At the DFT (r2SCAN) level, Rh2AuIn (P4/mmm) shows a real permittivity ε′ at 633 nm of -4.5 and an ε″(633 nm) of 21.